r²SCAN + Boltzmann transport run on Cu2Sb (dicopper antimonide) (space group P4/nmm) (remark: this method missed its lab check) finished: phonon-limited electrical resistivity along a at 673 K = 20.5 μΩ-cm, c-axis phonon-limited resistivity at 673 K = 26.1 μΩ-cm, average electrical resistivity over crystal directions at 673 K, phonon scattering only = 22.1 μΩ-cm
PBEsol + Boltzmann transport run on LiIr (space group P-6m2) (remark: the same calculation in r2SCAN missed its lab check) finished: phonon-limited electrical resistivity along a at 673 K = 14.1 μΩ-cm, c-axis phonon-limited resistivity at 673 K = 3430 μΩ-cm, average electrical resistivity over crystal directions at 673 K, phonon scattering only = 21.1 μΩ-cm
r²SCAN + Boltzmann transport run on Ru2Al3 (space group I4/mmm) (remark: this method missed its lab check) finished: phonon-limited electrical resistivity along a at 673 K = 15.7 μΩ-cm, c-axis phonon-limited resistivity at 673 K = 52.7 μΩ-cm, average electrical resistivity over crystal directions at 673 K, phonon scattering only = 20.5 μΩ-cm
r²SCAN with spin–orbit coupling + Boltzmann transport run on LuOs2 (space group P63/mmc) (remark: the same calculation in r2SCAN missed its lab check; the mean free path is too short for Boltzmann transport to be reliable) finished: phonon-limited electrical resistivity along a at 673 K = 317 μΩ-cm, c-axis phonon-limited resistivity at 673 K = 152 μΩ-cm, average electrical resistivity over crystal directions at 673 K, phonon scattering only = 232 μΩ-cm
RPBE + Boltzmann transport run on NbPd2 (space group Immm) (remark: the same calculation in r2SCAN missed its lab check) finished: phonon-limited electrical resistivity along a at 673 K = 26.5 μΩ-cm, phonon-limited electrical resistivity along b at 673 K = 28.1 μΩ-cm, c-axis phonon-limited resistivity at 673 K = 53.7 μΩ-cm, average electrical resistivity over crystal directions at 673 K, phonon scattering only = 32.6 μΩ-cm
r²SCAN with spin–orbit coupling + Boltzmann transport run on HfCo2Si2 (space group I4/mmm) (remark: the same calculation in r2SCAN missed its lab check) finished: phonon-limited electrical resistivity along a at 673 K = 46.6 μΩ-cm, c-axis phonon-limited resistivity at 673 K = 19.1 μΩ-cm, average electrical resistivity over crystal directions at 673 K, phonon scattering only = 31.5 μΩ-cm
PBEsol + Boltzmann transport run on ZrGa2-type Al2Ti, with the a axis shorter than b (remark: the same calculation in r2SCAN missed its lab check) finished: phonon-limited electrical resistivity along a at 673 K = 33.8 μΩ-cm, phonon-limited electrical resistivity along b at 673 K = 48.6 μΩ-cm, c-axis phonon-limited resistivity at 673 K = 57.7 μΩ-cm, average electrical resistivity over crystal directions at 673 K, phonon scattering only = 44.5 μΩ-cm
RPBE + Boltzmann transport run on TaPd2 (space group Immm) (remark: the same calculation in r2SCAN missed its lab check) finished: phonon-limited electrical resistivity along a at 673 K = 31.4 μΩ-cm, phonon-limited electrical resistivity along b at 673 K = 29.1 μΩ-cm, c-axis phonon-limited resistivity at 673 K = 70.5 μΩ-cm, average electrical resistivity over crystal directions at 673 K, phonon scattering only = 37.3 μΩ-cm